MoC (molybdenum carbide) (space group P-6m2), vacancy-mediated Ir diffusion, on C's site, paired with a vacancy of C; optB86b-vdW on r2SCAN geometries (remark: not checked against measurements; may not be converged with the cell's size; the host rearranges differently round the pair and the lone vacancy); solute–vacancy binding energy (positive = attractive) 1.25 eV
Ru2Al3 intermetallic (space group I4/mmm), vacancy-mediated Rh diffusion, starting from Rh on Al's site and a vacancy of Al, whose lowest pair has Rh moved to Ru's site; PBEsol on r2SCAN geometries (remark: not checked against measurements; the host rearranges differently round the pair and the lone vacancy); solute–vacancy binding energy (positive = attractive) 0.73 eV
Mo2C (space group Pbcn), K migration by the vacancy mechanism, on Mo's site, paired with a vacancy of Mo, axes a < c < b; r2SCAN meta-GGA (remark: not checked against measurements); solute–vacancy binding energy (positive = attractive) 2.53 eV
MoN (molybdenum nitride) (space group Pnma), vacancy-mediated Na diffusion, on Mo's site, paired with a vacancy of Mo, axes b < c < a; r2SCAN meta-GGA (remark: not checked against measurements; the perfect host can distort, which makes this less sure; a structure wasn't relaxed in its final electronic state); solute–vacancy binding energy (positive = attractive) 0.22 eV
Ni2Si (nickel silicide) (space group Pnma), vacancy-mediated Re diffusion, on Ni's site, paired with a vacancy of Ni, axes b < a < c; r2SCAN meta-GGA (remark: not checked against measurements); solute–vacancy binding energy (positive = attractive) 0.13 eV
ZrB2 (zirconium boride) (space group P6/mmm), vacancy-mediated Ga diffusion, on Zr's site, paired with a vacancy of Zr; PBEsol on r2SCAN geometries (remark: not checked against measurements; may not be converged with the cell's size); solute–vacancy binding energy (positive = attractive) 0.27 eV
Ti2CN (space group I41/amd), Li–vacancy pair moving on the Ti sublattice, an ordered alloy; RPBE on r2SCAN geometries (remark: not checked against measurements); solute–vacancy binding energy (positive = attractive) -0.12 eV
TaSi2 (space group P6222), Re migration by the vacancy mechanism, on Ta's site, paired with a vacancy of Ta; PBEsol on r2SCAN geometries (remark: not checked against measurements); solute–vacancy binding energy (positive = attractive) 0.32 eV
Nb2N (niobium nitride) (space group P-31m), vacancy-mediated Pt diffusion, on Nb's site, paired with a vacancy of Nb; r2SCAN meta-GGA (remark: not checked against measurements); solute–vacancy binding energy (positive = attractive) 0.28 eV
CoSi2 (space group Fm-3m), Os migration by the vacancy mechanism, on Co's site, paired with a vacancy of Co; optB86b-vdW on r2SCAN geometries (remark: not checked against measurements; the host rearranges differently round the pair and the lone vacancy); solute–vacancy binding energy (positive = attractive) 0.14 eV
Ta2AlC (space group P63/mmc), Ir migration by the vacancy mechanism, on Al's site, paired with a vacancy of Al; RPBE on r2SCAN geometries (remark: not checked against measurements); solute–vacancy binding energy (positive = attractive) -0.05 eV
HfN (hafnium nitride) (space group Fm-3m), vacancy-mediated Sb diffusion, on Hf's site, paired with a vacancy of Hf; optB86b-vdW on r2SCAN geometries (remark: not checked against measurements); solute–vacancy binding energy (positive = attractive) 0.19 eV
TaN (space group P-6m2), La migration by the vacancy mechanism, on Ta's site, paired with a vacancy of Ta; PBEsol on r2SCAN geometries (remark: not checked against measurements; may not be converged with the cell's size; a structure wasn't relaxed in its final electronic state); solute–vacancy binding energy (positive = attractive) 1.99 eV
AuAl2 (space group Fm-3m), Ga migration by the vacancy mechanism, on Al's site, paired with a vacancy of Al; RPBE on r2SCAN geometries (remark: not checked against measurements); solute–vacancy binding energy (positive = attractive) 0.09 eV
NbSi2 (space group P6222), Mn migration by the vacancy mechanism, on Nb's site, paired with a vacancy of Nb; r2SCAN meta-GGA (remark: not checked against measurements); solute–vacancy binding energy (positive = attractive) 0.15 eV
Ni2Al3 intermetallic (space group P-3m1), vacancy-mediated Sb diffusion, on Al's site, paired with a vacancy of Al; PBEsol on r2SCAN geometries (remark: not checked against measurements; the host rearranges differently round the pair and the lone vacancy; in the lowest pair an atom of Ni has filled the Al vacancy and left its own site empty); solute–vacancy binding energy (positive = attractive) 0.89 eV